Calculated properties

Boltzmann equation in PET-MAD, on a structure that the potential relaxed and DFT didn't gives ScAl3N4 in R3m (temperature: 300, grain: 20) a share of the lattice thermal conductivity that is tunnelling between modes at 300 K by the Boltzmann equation in a learned potential of 0.00 %, a share of the heat-carrying phonons' scattering that is by four-phonon collisions at 300 K by the Boltzmann equation in a learned potential of 3.0 %, a free path beyond which half of the heat is carried at 300 K by the Boltzmann equation in a learned potential of 62.1 nm, a lattice thermal conductivity along a at 300 K by the Boltzmann equation in a learned potential of 83.55 W/(m K), a lattice thermal conductivity along b at 300 K by the Boltzmann equation in a learned potential of 83.55 W/(m K) and a lattice thermal conductivity along c at 300 K by the Boltzmann equation in a learned potential of 38.77 W/(m K).
r2SCAN meta-GGA predicts that Ga2CuAsS2 in #119 has an energy of formation of -0.6 eV per atom.
r²SCAN+U predicts that CuLiO2 in #141 has a net moment of 0.0 μB per atom.
r²SCAN+D4 gives disilicon tritelluride in #162 a computed band gap of 0.0 eV. As measured, Si2Te3 (P-31c) has a band gap of 2.2 eV.
r²SCAN+rVV10 gives Be9Si3N10 in Pm (temperature: 300) a lattice thermal conductivity in its best direction at 300 K by the Boltzmann equation in r2SCAN of 25.01 W/(m K), a mean lattice thermal conductivity with one isotope of each element at 300 K by the Boltzmann equation in r2SCAN of 19.08 W/(m K), a share of the heat-carrying phonons' scattering that is by four-phonon collisions at 300 K by the Boltzmann equation in r2SCAN of 7.9 %, a free path beyond which half of the heat is carried at 300 K by the Boltzmann equation in r2SCAN of 38.1 nm, a lattice thermal conductivity along a at 300 K by the Boltzmann equation in r2SCAN of 17.00 W/(m K) and a lattice thermal conductivity along b at 300 K by the Boltzmann equation in r2SCAN of 25.01 W/(m K).
r²SCAN+DMFT at 600 K with no U on the anions gives Ti4Mg3N7 in #146 (double counting: following, bands: r2scan, kelvin: 600, wavelength: 5000) a paramagnet's gap in DMFT's optics of 0.0 eV, a reflectance at 5000 nm by DMFT of 89 %, an absorption coefficient at 5000 nm by DMFT of 26.9 per μm, a weight of the conductivity under 0.5 eV by DMFT, as a share of the bands' of 93 %, a solar absorptance of a flat surface by DMFT of 70 % and a daylight transmittance of a metal's 10 nm film by DMFT of 62 %.
HSE06 hybrid DFT gives Ga2SiS in I-42d (temperature: 300) a lattice thermal conductivity in its best direction at 300 K by the Boltzmann equation in HSE06 of 12.98 W/(m K), a mean lattice thermal conductivity with one isotope of each element at 300 K by the Boltzmann equation in HSE06 of 12.36 W/(m K), a share of the heat-carrying phonons' scattering that is by four-phonon collisions at 300 K by the Boltzmann equation in HSE06 of 9.2 %, a free path beyond which half of the heat is carried at 300 K by the Boltzmann equation in HSE06 of 172.7 nm, a lattice thermal conductivity along a at 300 K by the Boltzmann equation in HSE06 of 11.81 W/(m K) and a lattice thermal conductivity along b at 300 K by the Boltzmann equation in HSE06 of 11.81 W/(m K).
r²SCAN+U gives WAlO4 in #12 (temperature: 300) a lattice thermal conductivity along c at 300 K by the Boltzmann equation in r2SCAN+U of 27.33 W/(m K).
HSE06 hybrid DFT gives GaAl4As5 in R3m a computed least direct gap of 2.14 eV.
TASK predicts that Ti2La3Ge4N11 in #7 has a computed excess of the least direct gap over the band gap in TASK of 0.10 eV.
DFT (PBEsol) predicts that Sc4B4CO in #160 has a computed band gap of 0.0 eV.
r2SCAN meta-GGA gives Cs2Te3 in #36 a change of the mean refractive index with pressure of 288.29 10⁻³ per GPa, a largest stress-optic coefficient of 308.81 per TPa, a largest acousto-optic figure of merit for longitudinal sound of 2908.91 10⁻¹⁵ s³/kg and a largest Brillouin figure n⁷p²/ρv of 22431.9 10⁻⁹ m² s/kg.
r²SCAN+rVV10 gives ordered HgSe0.8S0.2 in #160 a shear modulus of 12 GPa and a Young's modulus of 35 GPa.
phonons alone in r²SCAN, at 300 K predicts that GaMnSi in #139 has a mean free path of electrons at 300 K in r2SCAN, with any correction for spin-orbit coupling of 5.0 nm and a phonon-limited resistivity at 300 K of 38.51 μΩ cm.
r2SCAN meta-GGA predicts that the (100) surface of Ga6Rh in #68 has a work function of 4.5 eV.
r²SCAN+rVV10 gives TaLiO2 in #166 a shear modulus of 104 GPa and a Young's modulus of 261 GPa.